Computed values

Formula; System; Theory; Formation energy [eV/atom]
Hf3SeS5; sheet; PBE; -1.54